{"compound": "zinc blende BP", "space_group": "F4̄3m", "system": "Ge atom occupying a B lattice site", "method": "HSE06", "remark": "this charge state isn't settled", "distance between Ge and its nearest neighbor P in the 0 charge state [Å]": 2.20, "Ge dopant offset from the lattice site at q = 0 [Å]": 0.01}